Q: What does HSE06@PBE give for the (001) surface of Na3SbS4 (space group I-43m) (7.1 Å film)?
A: The calculated band gap is 3.31 eV.

Q: What does PBE give for B2PN (space group #8)?
A: The calculated band gap is 1.07 eV.

Q: What does LDA give for ordered Sn0.5Ge0.5O2 (space group #65)?
A: The calculated band gap is 1.21 eV.

Q: What does LDA (VWN) give for a (11-20)-oriented slab of GeTe (about 8 Å thick, with cadmium in place of the outermost germanium)?
A: The calculated band gap is 0.44 eV.